Calculated properties

* In3Se2S, sheet: PBEsol+D3(BJ) (remark: doubtful: it includes the strain energy of another functional's geometry) enthalpy of formation -0.38 eV atom⁻¹
* Hf3C2N [Immm]: SCAN (remark: doubtful: it includes the strain energy of another functional's geometry) enthalpy of formation -1.47 eV atom⁻¹
* ordered InP0.5As0.5 [I-42d]: GGA-PBE enthalpy of formation -0.24 eV atom⁻¹
* Pb2PF [R-3m]: DFT-LDA (remark: doubtful: it includes the strain energy of another functional's geometry) enthalpy of formation -0.86 eV atom⁻¹
* ReRu [P-3m1]: PET-OMat-S (machine-learned potential) enthalpy of formation -0.03 eV atom⁻¹
* Ti2WGe6 [C222]: r²SCAN enthalpy of formation -0.23 eV atom⁻¹
* YLuSc2O6 [R3]: SevenNet-0 (machine-learned potential) enthalpy of formation -3.53 eV atom⁻¹
* Y2O3 [Pbcn]: r²SCAN enthalpy of formation -3.82 eV atom⁻¹; vs measured: Y2O3 (C): formation enthalpy -1905.3 kJ/mol, or -3.9494 eV/atom (298 K)